When Fe3RuZn4 (P4/mmm, tetragonal) is calculated with DFT (LDA) (remark: doubtful: it includes the strain energy of another functional's geometry), the ΔHf is 0.1 eV per atom.
We ran PET-OMat-S+D3(BJ) (machine-learned potential) on MgS6SeZn6 (R3m, rhombohedral) and found that its ΔHf is -0.9 eV per atom.